DFT results

DFT-r2SCAN run on In₄Ga₃BP₈ [P2], neutral phosphorus vacancy defect (Vac_P) (site 3 of 4), relative to the pure elements, supercell of 32 atoms finished: ΔEf = 2.34 eV
DFT-r2SCAN run on SnSi₁₅ [Cm], neutral silicon vacancy defect (Vac_Si) (site 11 of 15), supercell size: 48 atoms finished: average outward breathing displacement of the defect's nearest neighbours = -0.489 Å, maximum displacement of a host atom from its unrelaxed position = 2.137 Å
DFT-r2SCAN run on Al₃PO₇ [R3m], neutral oxygen vacancy defect (Vac_O) (3-fold site), supercell size: 33 atoms finished: average outward breathing displacement of the defect's nearest neighbours = -0.063 Å, maximum displacement of a host atom from its unrelaxed position = 0.070 Å
N12 run on Zr₂SSeTe₂ [Pm], 2D slab, thickness of 3 layers finished: density of states within about 0.2 eV of the Fermi energy = 0.194 states/eV per atom
OFR2 run on La₆RhSb₂ [P31m], bismuth-for-antimony substitution (Bi_Sb), on 1 of 6 sublattice sites finished: density of states within about 0.4 eV of the Fermi energy = 1.182 states/eV per atom
DFT-r2SCAN run on InGa₅P₃As₃ [P3m1], neutral gallium vacancy defect (Vac_Ga) (site 5 of 5), supercell size: 36 atoms finished: average outward breathing displacement of the defect's nearest neighbours = -0.200 Å, maximum displacement of a host atom from its unrelaxed position = 0.230 Å
MS0 run on CaRh₂GeP [I4mm], (100)-oriented surface, 4.0 Å slab (remark: doubtful: it includes the strain energy of another functional's geometry) finished: surface energy = 1.44 J m-2
MACE-MPA-0 (machine-learned potential) run on Hf₃TiCr₂Ir₂ [I4mm] finished: G_Hill = 61.06 GPa, Young's modulus (Voigt–Reuss–Hill average) = 161.8 GPa, max. Γ phonon freq. (computed cell) = 226.1 1/cm, formation energy referenced to the P4/mmm phases of Hf₂CrIr and Ti₂CrIr = 30.45 meV/atom, Poisson's ratio (Hill) = 0.325, longitudinal wave velocity of the polycrystalline aggregate = 4.165 km/s
DFT-PBEsol run on CBiO₃, neutral carbon vacancy defect (Vac_C) in a sheet, supercell size: 40 atoms finished: total spin moment per cell = 4 μ_B, maximum local spin moment = 0.763 μ_B
DFT-r2SCAN run on MgSe₂ [Pnnm], neutral interstitial magnesium (Mgᵢ), selenium-rich, 24 atoms/cell finished: ΔEf = 2.43 eV
r2SCAN+SOC run on Cs4HCl2Br [P2/m], Ba substituting for Cs (next to 2 Br, 3 Cl and 1 H), 1 in 16 (remark: doubtful: it includes the strain energy of another functional's geometry) finished: substitution energy = 0.79 eV
LC-ωPBE run on W3SeS4Te [Cm] (remark: doubtful: it includes the strain energy of another functional's geometry) finished: formation energy referenced to the Cm phases of W₃S₅Te and W₃Se₅Te = -4.183 meV/atom
PET-MAD-S 1.6 (machine-learned potential) run on HfTaNb [I4mm] finished: G_Hill = 35.69 GPa, Young's modulus (Voigt–Reuss–Hill average) = 97.32 GPa, C11 = 148.0 GPa, C12 = 99.76 GPa, C13 = 101.0 GPa, C33 = 172.9 GPa
MACE-MPA-0 (machine-learned potential) run on Rh₆CuAg₇ [Amm2] finished: cell volume per atom = 15.9 A^3/atom
DFT (LDA) run on Cu₂InSn [Pmmn], (001)-oriented surface, 14.3 Å slab finished: density of states within about 0.2 eV of the Fermi energy = 0.384 states/eV per atom
DFT-r2SCAN run on In₂AlNP₂ [Imm2], (010)-oriented surface, 5.9 Å slab finished: mean nearest-neighbor separation = 2.248 Å, film thickness measured between the outermost atomic centers = 4.634 Å, closest atom–atom distance = 1.951 Å